Simulation summary

amorphous InGaZnO4 quenched at 3 K/ps, O atom (neighbours Zn at 1.86 Å (which has 4 O), In at 2.06 Å (6 O), In at 2.09 Å (6 O)), defect-free, quenched sample 1 by HSE06 ΔSCF on r2SCAN geometries (remark: not checked against measurements; a learned potential made the glass) => O 1s chemical shift in binding energy, referenced to the average of all O sites in the defect-free film -0.59 eV
amorphous indium gallium zinc oxide with an atomic ratio of In:Ga:Zn = 3:1:2, O atom (neighbours Ga at 1.85 Å (which has 4 O), Zn at 2.06 Å (4 O), In at 2.08 Å (5 O)), defect-free, quenched sample 6 by HSE06 ΔSCF on r2SCAN geometries (remark: not checked against measurements; a learned potential made the glass) => O 1s chemical shift in binding energy, referenced to the average of all O sites in the defect-free film 0.33 eV
non-crystalline Al2O3 carrying 7.2 OH per nm² of surface, O atom (bonded to C, and to Al of the surface) of intact adsorbed EtCOOH, coverage 0.90 per nm² by r2SCAN ΔSCF on r2SCAN+rVV10 geometries (remark: not checked against measurements; one small patch, and a learned potential made the glass; the surface is metastable, as it has a lower form) => core-level O 1s binding-energy shift (relative to O bonded to C in gaseous EtCOOH) 0.07 eV, initial-state part of the O 1s shift (relative to O bonded to C in gaseous EtCOOH) 1.12 eV, final-state (screening) part of the O 1s shift (relative to O bonded to C in gaseous EtCOOH) -1.05 eV
a-In-Zn-O (cation ratio In:Zn = 1:3), O atom (neighbours Zn at 1.93 Å (which has 4 O), Zn at 2.08 Å (4 O), In at 2.13 Å (4 O), In at 2.48 Å (6 O); 1.81 Å from the defect) at an O vacancy (charge +2; the missing O was bonded to 4 In; nearest metals In at 2.2 Å, In at 2.5 Å, In at 2.6 Å, In at 2.6 Å and Zn at 2.9 Å) by LAK ΔSCF on r2SCAN geometries (remark: not checked against measurements; a learned potential made the glass; without the cell's charged background, about 0.2 eV higher per unit of positive charge) => O 1s chemical shift in binding energy, referenced to the average of all O sites in the defect-free film 0.90 eV
(101)-oriented α-cristobalite SiO2 with a single-silanol surface concentration of 4.9 × 10¹⁴ cm⁻², O atom (in C4H11HfO3; bonded to C and Hf; one of 2 alike) of the adsorbed product of the step O-Hf(OEt)3* + H2O → O-Hf(OH)(OEt)2* + EtOH (earlier: Hf(OEt)4 monomer binds at O-H and loses OEt as EtOH), coverage 0.61 per nm² by PBEsol ΔSCF on r2SCAN+rVV10 geometries (remark: not checked against measurements; the product may have lower forms) => core-level O 1s binding-energy shift (relative to O bonded to C and Hf in gaseous Hf(OEt)4) 0.46 eV
amorphous Si3N4 with 4.3 NH2 and 4.3 NH per nm², O atom (in CH3O3S; bonded to S; one of 2 alike) of reacted MeSO3H (split into CH3O3S (on Si) and H (on N)), coverage 0.86 per nm² by PBEsol ΔSCF on r2SCAN+rVV10 geometries (remark: not checked against measurements; one small patch, and a learned potential made the glass; the surface is metastable, as it has a lower form; other products may be lower) => O 1s binding energy shift relative to O bonded to S in gas-phase methanesulfonic acid -1.88 eV
amorphous indium gallium zinc oxide with an atomic ratio of In:Ga:Zn = 2:3:1, O atom (neighbours Ga at 1.84 Å (which has 4 O), Ga at 1.84 Å (4 O), Zn at 2.21 Å (4 O); 2.7 Å from the defect) at an O vacancy holding one H (charge +1; as H on metal; the missing O was bonded to 1 In and 2 Ga; nearest metals Ga at 2.0 Å, In at 2.0 Å, Ga at 2.4 Å, Ga at 3.5 Å and Zn at 3.5 Å) by HSE06 ΔSCF on r2SCAN geometries (remark: not checked against measurements; a learned potential made the glass; without the cell's charged background, about 0.2 eV higher per unit of positive charge) => O 1s chemical shift in binding energy, referenced to the average of all O sites in the defect-free film -0.05 eV
monoclinic ZrO2 in P21/c, Al on Zr's site next to a vacancy of O, charge +1, on the O site with 3 Zr at 2.05 to 2.16 Å, atom: O with 1 Al at 1.92 Å and 2 Zr at 2.05 to 2.09 Å, 1.9 Å from the defect by HSE06 ΔSCF on r2SCAN geometries (remark: such values missed their lab check) => ΔEB(O 1s) relative to the same site in the perfect lattice 0.34 eV, O 1s binding energy minus its site-averaged value in the defect-free lattice 0.09 eV
TiN(001)/amorphous HfO2/TiN(001) with an excess of 5.2 O atoms nm⁻², O atom (bonded to 2 Hf at 1.96 to 1.97 Å with an angle of 132°; 0.8 Å from the defect's centre; 2.8 Å into the amorphous HfO2 from the electrode's outer plane) at an O vacancy (2.1 Å into the amorphous HfO2 from the electrode's outer plane) in a stack by r2SCAN ΔSCF (remark: atoms' shifts narrowly missed their lab check; one small model of the interface; the stack has a lower, rebuilt form; includes a wider rearrangement of the stack; atoms move off their sites; the shift's zero is unsure by a few tenths of an eV) => O 1s binding energy shift with respect to the average in defect-free amorphous HfO2 at 3–5.5 Å from the metal -0.30 eV
orthorhombic Hf0.5Zr0.5O2 between W(001) electrodes, O atom (bonded to 1 Hf at 2.10 Å and 2 Zr at 2.12 to 2.17 Å; 3.9 Å into the orthorhombic Hf0.5Zr0.5O2 from the electrode's outer plane that the polarization points away from) in a stack by PBEsol ΔSCF on r2SCAN geometries (remark: atoms' shifts narrowly missed their lab check; one small model of the interface; the shift's zero is unsure by a few tenths of an eV) => O 1s XPS chemical shift referenced to the mean line of atoms 3 to 5.5 Å from the metal in orthorhombic Hf0.5Zr0.5O2 -0.45 eV, initial-state part of the O 1s shift (relative to the mean line 3 to 5.5 Å from the metal in the orthorhombic Hf0.5Zr0.5O2) -0.32 eV, final-state (screening) part of the O 1s shift (relative to the mean line 3 to 5.5 Å from the metal in the orthorhombic Hf0.5Zr0.5O2) -0.13 eV
amorphous indium gallium zinc oxide with an atomic ratio of In:Ga:Zn = 10:1:1, O atom (neighbours In at 2.10 Å (which has 4 O), In at 2.15 Å (6 O), In at 2.26 Å (6 O), In at 2.39 Å (4 O); 2.53 Å from the defect) at interstitial H (charge -1; as H on metal; nearest metals In at 1.8 Å, In at 2.7 Å, In at 2.7 Å, In at 3.1 Å and In at 3.1 Å) by LAK ΔSCF on r2SCAN geometries (remark: not checked against measurements; a learned potential made the glass; usually not the lowest form at this charge; without the cell's charged background, about 0.2 eV higher per unit of positive charge) => O 1s chemical shift in binding energy, referenced to the average of all O sites in the defect-free film 0.39 eV
amorphous indium gallium zinc oxide with an atomic ratio of In:Ga:Zn = 4:1:1, O atom (of a hydroxyl; neighbours In at 2.12 Å (which has 6 O), In at 2.12 Å (5 O), In at 2.38 Å (6 O); H at 0.978 Å; 0.98 Å from the defect) at interstitial H (charge +1; as a hydroxyl; nearest metals In at 2.3 Å, In at 2.6 Å, Zn at 2.6 Å, In at 2.6 Å and In at 2.8 Å) by r2SCAN ΔSCF (remark: a learned potential made the glass; without the cell's charged background, about 0.2 eV higher per unit of positive charge) => O 1s chemical shift in binding energy, referenced to the average of all O sites in the defect-free film 1.63 eV